First-principles data

Crystal & Symmetry & Method & Remark & Net moment [μB/atom] \\
\hline
Fe$_{3}$Ga$_{2}$O$_{16}$P$_{4}$ & P$\bar{1}$ & r²SCAN+U & the magnetic order is undecided & 0.16 \\
1T-PtTe$_{2}$ & - & r²SCAN & - & 0.00 \\
AlPu$_{2}$Si$_{2}$ & Immm & r²SCAN & the magnetic order is undecided & 2.20 \\
As$_{2}$W & C2/m & r²SCAN & - & 0.00 \\
CoO$_{5}$RuSr & C2/c & r²SCAN+U & - & 0.12 \\
KNbO3 & Amm2 & r²SCAN+rVV10 & - & 0.00 \\
O$_{5}$UW & Pcca & r²SCAN & - & 0.00 \\
B$_{2}$CrInO$_{6}$ & R$\bar{3}$ & r²SCAN+U & the magnetic order is undecided & 0.30 \\
NOY$_{2}$ & R$\bar{3}$m & r²SCAN & - & 0.00 \\
IrNa$_{4}$O$_{4}$ & I4/m & r²SCAN & - & 0.00 \\
ordered AgGaTe$_{1.5}$Se$_{0.5}$ & C2 & r²SCAN+rVV10 & - & 0.00 \\
MnO$_{5}$V$_{2}$ & Cmcm & r²SCAN+U & - & 0.00 \\
AgAl$_{2}$AsSe$_{2}$ & I$\bar{4}$m2 & r²SCAN+rVV10 & - & 0.00 \\
Hf$_{3}$Os & I$\bar{4}$2m & r²SCAN & - & 0.00 \\
O$_{3}$RhSr$_{2}$ & Immm & r²SCAN+rVV10 & - & 0.00 \\
Sc$_{5}$Si$_{2}$Te & I4/mcm & r²SCAN+rVV10 & - & 0.39 \\